With HSE06 with independent particles, at long wavelengths, we obtain for Cd3ZnSe4 (P-43m) a zero-frequency IPA birefringence from the HSE06 band structure of 0.000 and an independent-particle refractive index n(λ → ∞) from the HSE06 band structure of 2.41.

With r2SCAN0, we obtain for cubic double perovskite strontium aluminum niobate an enthalpy of formation of -3.3 eV per atom.

With r2SCAN, we obtain for the (10-10) surface of LuGaO3 (P63cm) an E$_{surf}$ of 1.2 J m⁻².

With Boltzmann equation in r2SCAN+U+rVV10, we obtain for Mg2MnF6 (P42/mnm) (temperature: 300, grain: 20) a mean phonon Γ/ω at room temperature (r2SCAN+U BTE) of 1.82 % and an off-diagonal share of the phonon thermal conductivity at room temperature in an r2SCAN+U BTE calculation of 7.94 %.

Calculations on the (1 1 0) ZnBeGe$_2$N$_4$ surface (#7) with r2SCAN (remark: may be polar) yield an E$_{surf}$ of 2.0 J m⁻².

With r2SCAN, we obtain for Y$_4$Ga$_2$O (#139) a net magnetization of 0.0 Bohr magnetons per atom.

With Meep, on r2SCAN, we obtain for Hg$_{12}$Sb (#204) a polarization extinction ratio (PER) of the wire grid at 248 nm of 13.0 dB and a wire grid polarizer transmission (248 nm) of 42 %.

Calculations on MgSbF$_5$ (#15) with r2SCAN+rVV10 yield a density of 4.13 g/cm³, a decomposition energy (negative if stable) of 72 meV atom⁻¹ and a cohesive energy of the solid of 4.31 eV per atom.

Calculations on chalcopyrite BeGeP$_2$ with HSE06 yield a calculated band gap of 1.6 eV.

With r2SCAN+rVV10, we obtain for the (3 3 1) KNa$_2$Sb surface (#225) an E$_{surf}$ of 0.5 J m⁻².

Calculations on ordered Mg$_{0.2}$Cd$_{0.8}$O (#82) with r2SCAN yield an aa component of the lattice thermal conductivity tensor at room temperature (BTE with r2SCAN force constants) of 8.32 W/m·K, a b-axis lattice thermal conductivity at room temperature from the Boltzmann transport equation with r2SCAN of 8.32 W/m·K, a c-axis lattice thermal conductivity at room temperature from the Boltzmann transport equation with r2SCAN of 6.60 W/m·K, a Λ at κ$_{cum}$/κ$_L$ = 0.5 (r2SCAN phonon BTE, 300 K) of 86.3 nm, an average lattice thermal conductivity κ$_L$ at room temperature without isotope scattering (Boltzmann transport equation, r2SCAN) of 7.90 W/m·K and a four-phonon contribution to the total scattering rate of heat-carrying phonons at room temperature (r2SCAN) of 12.8 %.

With PBEsol, we obtain for the (1 2 0) perovskite CaNbO$_3$ surface an E$_{surf}$ of 1.3 J m⁻².

With Boltzmann equation in the hybrid HSE06, we obtain for Föppl-structure dilithium peroxide (temperature: 300) a direction-averaged lattice thermal conductivity κ$_{lat}$ at room temperature from the HSE06 phonon BTE of 4.97 W/m·K, a smallest principal value of the HSE06 BTE lattice thermal conductivity tensor at room temperature of 4.41 W/m·K, a ratio of maximum to minimum directional lattice thermal conductivity at room temperature from the Boltzmann transport equation with HSE06 of 1.19, a HSE06-BTE average phonon linewidth normalized by frequency at room temperature of 5.28 % and an off-diagonal share of the lattice thermal conductivity at room temperature in an HSE06 BTE calculation of 12.56 %.

With r2SCAN, we obtain for zinc blende beryllium monoxide a modulus of rigidity (G) of 166 GPa and a Young's modulus of 399 GPa. Measurements on BeO (P63mc) find a Young's modulus of 345 GPa (ceramic, 99.5% pure). Measurements on BeO (bromellite, P63mc) find a shear modulus of 161.8 GPa (ultrasonic).

With r2SCAN+rVV10, we obtain for CrPS3 (C2/m) a density of 3.11 g/cm³, a decomposition energy (negative if stable) of 70 meV atom⁻¹ and a cohesive energy of the solid of 3.90 eV per atom.

With r2SCAN, we obtain for the (01$\bar{1}$1) HfNbInC surface (#164) an E$_{surf}$ of 2.0 J m⁻².